DFT results

crystal	space group	system	method	remark	result
α-tin(II) oxide	-	substitutional Mo impurity at the Sn site (Mo(Sn)), 1 out of 16	HSE06	-	electronic density of states near the Fermi level (within about 0.4 eV) 0.035 states/eV per atom; near-E_F spin polarization 70.80 %; net spin magnetization integrated over the cell 3.998 Bohr magnetons
TaNb2WP4	Pmm2	-	PBEsol	-	electronic density of states near the Fermi level (within about 0.4 eV) 0.325 states/eV per atom
Ce2Pt2In	P4/mbm, #127	-	HSE06	doubtful: the average over energy may be far from the value at the Fermi level itself, and can even change the other way	electronic density of states near the Fermi level (within about 0.4 eV) 0.942 states/eV per atom
ZrRhPdNi	Pmmm, #47	-	N12	-	electronic density of states near the Fermi level (within about 0.4 eV) 0.862 states/eV per atom; max. atomic spin moment m_s 0.000 Bohr magnetons
Sr4Pd5Zn3	P-6m2	-	optB88-vdW	-	electronic density of states near the Fermi level (within about 0.4 eV) 0.376 states/eV per atom
BaLa4FeCu4O13	P4/m, #83	neutral antisite Cu on the La sublattice (Cu(La)), 46-site supercell	PBEsol	-	electronic density of states near the Fermi level (within about 0.4 eV) 0.304 states/eV per atom; near-E_F spin polarization -18.62 %; max. atomic spin moment m_s 2.724 Bohr magnetons
Pd4Pt4Zn3	Cm, #8	-	PBEsol	-	electronic density of states near the Fermi level (within about 0.4 eV) 0.797 states/eV per atom; alloy formation enthalpy from the C2/m parent compounds Pd8Zn3 and Pt8Zn3 -11.38 meV/atom
La4Pt3Au	Pmm2	-	r2SCAN+SOC	-	electronic density of states near the Fermi level (within about 0.4 eV) 0.722 states/eV per atom